Simulation summary

Compound; Space group; Case; Method; Remark; Result
Rb₂AsOF₅; I4mm, tetragonal; -; DFT (PBEsol); -; low-frequency dielectric constant 5.5
orthorhombic MgGeN₂; Pna2₁, orthorhombic; substitutional Si impurity at the N site (SiN) (site 2 of 2), 1 in 16; HSE06 hybrid DFT; -; "a 5.642 Å; unit-cell parameter b 6.680 Å; c-axis lattice parameter 5.227 Å; average nearest-neighbor distance at the 4-coordinate dopant site 2.373 Å; relative change in volume per atom 5.251 %"
stannite-type HgCu₂GeS₄; -; substitutional Pd impurity at the Cu site (PdCu), 1 in 8; AM05; doubtful; "total spin magnetic moment of the cell 0.365 Bohr magnetons; largest local magnetic moment (spin contribution) 0.151 Bohr magnetons"
GaAgSc; P6̄m2, hexagonal; substitutional Pd impurity at the Ag site (PdAg), 16.7% Pd; r2SCAN meta-GGA; -; "a 4.447 Å; c-axis lattice parameter 3.192 Å; average nearest-neighbor distance at the 3-coordinate dopant site 2.553 Å; relative change in volume per atom -1.098 %"
Ga₄CaO₇; C2/c, monoclinic; substitutional Ti impurity at the Ga site (TiGa) (site 2 of 2), 1 in 8; r2SCAN+D3(BJ); -; "theoretical maximum gap around the Fermi energy 3.320 eV; theoretical gap between the highest occupied and lowest unoccupied levels 0.000 eV"
Ga₂Ag₂MgSr; P3̄m1, trigonal; -; PET-OMat-S (machine-learned potential); -; lowest zone-centre optic mode frequency (negative when imaginary) 58.35 cm^-1
TiZr₄N₅; I4/m, tetragonal; -; BEEF-vdW; -; near-Fermi-level density of states (DOS, window half-width ≈ 0.4 eV) 0.393 states/eV per atom
In3Al3P2Sb4; P1; neutral P vacancy (next to 2 Al and 2 In), 24-atom cell; r2SCAN meta-GGA; -; theoretical gap between the highest occupied and lowest unoccupied levels 0.000 eV
Rh₃Si; I4/mcm, tetragonal; -; WC; -; near-Fermi-level density of states (DOS, window half-width ≈ 0.4 eV) 0.881 states/eV per atom
Pd₄Co; C2/m, monoclinic; -; DFT (PBEsol); doubtful: it relaxed to a cell whose proportions differ from the given one's by over 8%; net magnetic moment μ 0.61 Bohr magnetons per atom
PtAuAg2; P-6m2; (11-20) surface, 5.6 Å film; MS-PBEl; -; near-Fermi-level density of states (DOS, window half-width ≈ 0.2 eV) 0.528 states/eV per atom
TiMoSe2Te2; P3m1; -; SCAN; -; near-Fermi-level density of states (DOS, window half-width ≈ 0.4 eV) 0.321 states/eV per atom